Simulation summary

- gaseous IF2, name: iodine difluoride: ωB97X-D3(BJ) centre-to-ligand I–F distance 1.960 Å, F–I–F interatomic angle 160 deg
- gaseous IF2⁻, singlet, anion of: iodine difluoride: ωB97X-D3(BJ) centre-to-ligand I–F distance 2.085 Å, F–I–F interatomic angle 180 deg
- gaseous IF6⁺, singlet, cation of: iodine hexafluoride: ωB97X-D3(BJ) centre-to-ligand I–F distance 1.790 Å, smallest F–I–F valence angle 90 deg, widest angle at iodine between two I–F bonds 180 deg
- gaseous IF, name: iodine monofluoride: ωB97X-D3(BJ) d(I–F) 1.906 Å
- gaseous IF⁻, doublet, anion of: iodine monofluoride: ωB97X-D3(BJ) d(I–F) 2.353 Å